First-principles data

Within PET-OMat-S (machine-learned potential), Mn₆InGaC₂ [Fm3̄m, No. 225] is found to have an arithmetic mean of the Voigt and Reuss shear moduli of 67.85 GPa, a Young's modulus E in the Hill approximation of 173.5 GPa, a highest Γ-point phonon frequency of the simulation cell of 650.6 1/cm, an E_mix (ref. Mn₃InC and Mn₃GaC, both Pm3̄m) of 10.69 meV atom⁻¹, a ν_VRH of 0.279 and a polycrystalline longitudinal sound velocity of 5.344 km s⁻¹.
Mo₂IrNi [Cmmm, No. 65] was studied in PBEsol, where its V/N equals 13.8 Å^3/atom.
Cd₂PbZnSTe₃ [Amm2, No. 38] was studied in r2SCANh+SOC, where its V/N equals 30.3 Å^3/atom.
LaAgZn₂ [Fm3̄m, No. 225] was studied in optB88-vdW, where its V/N equals 20.4 Å^3/atom.
Within r2SCAN, Sr₂CaMg₆N₆ [P3̄1m, No. 162] is found to have a CBM effective mass of 0.23 m0.
Sn₂SeS₃ [C2, No. 5] was studied in PBEsol, where its V/N equals 28.4 Å^3/atom.
Within PET-OMat-S (machine-learned potential), InBSb2 [P-4m2] is found to have a formation energy per atom of 0.35 eV/atom.
Within PBEsol, NaZnP [P6̄m2, No. 187] is found to have a bulk modulus of 46 GPa.
Within B3LYP, AuNO₂F₆ [P2/m, No. 10] (at 1.5 GPa) is found to have a calculated band gap of 4.26 eV.
Within LDA, CaNiPdSi₂ [I4̄m2, No. 119] is found to have a V/N of 15.7 Å^3/atom.
Ga₃AlPBi₂As [Pmm2, No. 25] was studied in PBEsol, where its transverse elastic wave velocity in the polycrystal equals 2.197 km s⁻¹ and its Debye temperature from elastic wave velocities equals 245.3 K.
Within vdW-DF-C09, SrPbCdO₂Br₂ [Cm, No. 8] (in the BaPbCdO₂Br₂ lattice) is found to have a calculated band gap of 2.72 eV.
Zn₇S₆Se [R3m, No. 160] was studied in r2SCAN, where its CBM effective mass equals 0.18 m0.
Within vdW-DF3-opt2, Nb₃Sc₂Zn [P4/mmm, No. 123] is found to have a V/N of 18.4 Å^3/atom.
KNa₂SbO₄ [I4̄2m, No. 121] was studied in r2SCAN, where its formation energy per atom equals -1.79 eV/atom.
Within HSE06+D3(BJ), 3R-NbS2 [R3m] (+1.5% shear strain between [11-20] and [1-100]) is found to have a lowest zone-center optical phonon frequency (negative if imaginary) of 236.9 1/cm.
MgZnS₂ [P3m1, No. 156] (biaxially strained by +1.2% in the (0001) plane) was studied in DD-RSH-CAM, where its calculated lowest direct band-gap energy E_dir equals 4.292 eV.
Sn₃Pb₅O₁₂ [P1, No. 1] (biaxially strained by -0.5% in the (001) plane) was studied in PBEsol (remark: without LO-TO splitting), where its highest phonon wavenumber at q = 0 (without LO–TO splitting) equals 606 1/cm.
Rh₃Al [P4/mbm, No. 127] was studied in r2SCAN, where its V/N equals 13.7 Å^3/atom.
TiTaNi₂Si₂ [Amm2, No. 38] was studied in WC, where its density of states N(E) averaged over approximately EF ± 0.2 eV equals 0.619 states/eV per atom.
BST 50/50 [Fm3̄m, No. 225] was studied in RPA@r2SCAN (remark: doubtful: the cell and its end members may not have kept one structure), where its E_mix (ref. SrTiO₃ and BaTiO₃, both R3̄c) equals 6.368 meV atom⁻¹.
Within HSE06, Zr3AgZn2 [P4/mmm] (remark: doubtful: it includes the strain energy of another functional's geometry) is found to have a formation energy per atom of -0.14 eV/atom.
RuRh₃ [Pmmm, No. 47] was studied in vdW-DF2, where its density of states N(E) averaged over approximately EF ± 0.2 eV equals 1.456 states/eV per atom.
Ag2Al2TeSe3 [C2] was studied in LDA, where its V/N equals 24.8 Å^3/atom.
Ga₃Al₂PAs₄ [R3m, No. 160] (ε_[112̄0] = -0.8%, uniaxial) was studied in PET-OMat-S+D3(BJ) (machine-learned potential), where its strain energy per atom equals 0.510 meV atom⁻¹ and its σ (uniaxial, tension positive) equals -0.902 GPa.
Within HISS, Ca₂ZnNiRu [Cm, No. 8] is found to have a calculated band gap of 0.00 eV.
Within PBEsol, Lu₆In₂O [Fm3̄m, No. 225] (remark: without LO-TO splitting) is found to have a highest phonon wavenumber at q = 0 (without LO–TO splitting) of 347 1/cm.
Within LC-ωPBE, GeSi₇ [Cm, No. 8] (biaxially strained by -2.4% in the (001) plane) is found to have a V/N of 19.2 Å^3/atom.
YAgCu [I4mm] was studied in r2SCAN+SOC, where its V/N equals 19.4 Å^3/atom.
Within r2SCAN, AlGa2SbO7 [Cm] is found to have a calculated band gap of 2.52 eV.
Within HSEsol, K4IClBr2 [I-4] (+2.25% biaxial strain in the (001) plane, other dimensions held) is found to have a calculated lowest direct band-gap energy E_dir of 4.910 eV.
Within HSE12, CaPd₂AsP₃ [Imm2, No. 44] (biaxially strained by +1.2% in the (001) plane) is found to have a V/N of 20.0 Å^3/atom.